Calculated properties

| crystal | case | theory | remark | quadrupole coupling constant C_Q of ¹¹⁵In [MHz] | quadrupole asymmetry parameter η |
|---|---|---|---|---|---|
| amorphous form of InGaZnO$_{4}$ | In atom (with a share of the trapped electrons; neighbours O at 2.08, 2.13 and 2.15 Å; nearest metal Ga at 2.66 Å; 4.68 Å from the defect) at interstitial H (charge -1; as a hydroxyl; nearest metals Zn at 2.4 Å, Zn at 2.4 Å, Zn at 2.5 Å, In at 2.7 Å and Ga at 2.8 Å) | LAK on r2SCAN geometries | such values missed their lab check, which had only other elements; a learned potential made the glass; metals trap two of the electrons, and in HSE06 such forms are almost never as stable as charge +1; includes a lasting rearrangement of the glass; the sign means little, as η is near 1 | -335 | 0.98 |